Computed values

Si (Fd-3m), cleavage through a sheet of Sb on Si sites in the (111) plane, 1.95 Sb per nm² or 1 per 4 primitive cells of the plane, neutral cell, cut between atomic planes 2.36 Å apart | PBEsol on rescaled r2SCAN geometries (remark: not checked against measurements; may depend on the slab's thickness; less certain, as the guest may lift the face's reconstruction) | change in relaxed work of separation per Sb atom (bulk-to-surface segregation energy, negative if embrittling) -1.20 eV | relaxed (W_sep − W_sep,pure)/W_sep,pure -13.3 % | relaxed cleavage energy (sum over both faces) 2.46 J/m2